Pd5Ni (R32) | PBEsol+DMFT | max. long-lived d moment (PM state): 0.833 μB | max. d-shell μ_inst: 1.052 μB
cubic AuPtTi6 (No. 200), palladium at the gold position, 1 in 4 | r2SCAN | density of states N(E) averaged over approximately E_F ± 0.4 eV: 1.125 states/eV per atom
tetragonal Al3NiCo2 (No. 123), neutral missing aluminum atom (next to 4 Co and 4 Ni), 24-atom cell, from the pure elements | mBEEF (remark: doubtful: it includes the strain energy of another functional's geometry) | formation energy: 3.03 eV
tetragonal AgAu2Nb (No. 123), (110) face, 4.1 Å film | r2SCAN | average nearest-neighbor distance ⟨d_NN⟩: 2.808 Å | slab thickness between the outermost nuclei: 2.102 Å | shortest interatomic distance d_min: 2.729 Å
orthorhombic NiZrGe (No. 62), (010) face, 7.7 Å film | PBEsol | calculated electronic band gap: 0.00 eV
tetragonal AgBaSF (No. 129), (100) face, 12.6 Å film | BEEF-vdW (remark: doubtful: it includes the strain energy of another functional's geometry) | surface energy per unit area: 0.64 J/m2
hexagonal Nb2BAs (No. 194) | r2SCAN | length of lattice vector a: 3.386 Å | length of lattice vector c: 12.01 Å
tetragonal Ac3O4I (No. 123), tellurium at the iodine position, 1 in 4 | LDA (remark: doubtful: the moment doesn't fit the electron count, so bands are partly filled on this k-mesh) | calculated largest energy gap near the Fermi level: 2.570 eV | calculated HOMO-LUMO gap: 0.000 eV
tetragonal RhNb4Ta3 (No. 123), (110) face, 9.2 Å film | HISS | calculated electronic band gap: 0.00 eV
tetragonal Pt5Zr3 (No. 123), titanium at the zirconium position (14-fold site), 1 in 12 | HSE06 | density of states N(E) averaged over approximately E_F ± 0.4 eV: 0.354 states/eV per atom
orthorhombic CoTiP (No. 62), (001) face, 6.8 Å film | PBEsol+DMFT | max. long-lived d moment (PM state): 0.318 μB | max. d-shell μ_inst: 1.655 μB | mass enhancement m*/m: 1.316
rhombohedral AgInS2 (silver indium disulfide) (No. 160), tin at the indium position, 25% Sn | HSE06 | calculated HOMO-LUMO gap: 0.000 eV
Ga7As2Sb5 (I-4m2) | HSE06 | calculated largest energy gap near the Fermi level: 0.704 eV | calculated HOMO-LUMO gap: 0.704 eV
rhombohedral Rh3IrMg4 (No. 166), (10-10) face, 5.0 Å film | optB88-vdW (remark: doubtful: it includes the strain energy of another functional's geometry) | surface energy per unit area: 1.72 J/m2
NbRu2Al (Fm-3m), Si substituting for Al, 1 in 8 | optB88-vdW (remark: doubtful: it includes the strain energy of another functional's geometry) | substitutional energy: 0.72 eV
tetragonal Zn2AgMg (No. 119), (100) face, 4.1 Å film | HISS (remark: doubtful: it includes the strain energy of another functional's geometry) | surface energy per unit area: 0.83 J/m2
tetragonal AuTa8 (No. 139), (110) face, 6.8 Å film | EAM (force field) | surface energy per unit area: 2.14 J/m2
monoclinic Ti2Hf2S5Se3 (No. 6), neutral missing sulfur atom (site 2 of 5), 24-atom cell | r²SCAN+D3(BJ) (remark: doubtful: the cell, or its vacuum, may be too small for this result) | mean outward relaxation of the nearest neighbours around the defect: 0.242 Å | largest atomic shift in the host crystal: 0.350 Å
Sc3RhAu2 (P4/mmm), (101) surface, 9.4 Å film | r²SCAN+SOC | surface energy per unit area: 1.60 J/m2
LaPdSb2 (P4/nmm) | OFR2 | density of states N(E) averaged over approximately E_F ± 0.2 eV: 0.668 states/eV per atom
tetragonal TaTi8 (No. 139), (100) face, 8.7 Å film | MS-PBEl | work function: 3.14 eV
orthorhombic MnInF3 (No. 40) | HSE06 (remark: not the ground state) | net spin moment: 1.00 Bohr magnetons per atom
CaYAgIn (F-43m), Ge substituting for In, 1 in 8 | HSE06 (remark: doubtful: it includes the strain energy of another functional's geometry) | substitutional energy: -0.64 eV
beta-YDS (No. 12), tungsten at the silicon position, 1 in 6 | MS1 | M_tot per cell: 2 μB | largest on-site spin moment: 1.423 μB